Simulation summary

With HSE12s, we obtain for the neutral point defect Mg_Ti in orthorhombic Mg2TiO4 (Pbam) (28-atom cell) a calculated largest gap near EF of 3.257 eV, a calculated energy of the lowest unoccupied state relative to the highest occupied state of 0.336 eV, a total magnetization of the cell of 2 μB and a largest single-site spin moment (m_max) of 0.560 μB.

Calculations on the point defect Ge_Si in orthorhombic SnSiO4 (Cmmm) (1 in 4) with GW (G₀W₀@r²SCAN) yield a calculated largest gap near EF of 4.246 eV and a calculated energy of the lowest unoccupied state relative to the highest occupied state of 4.246 eV.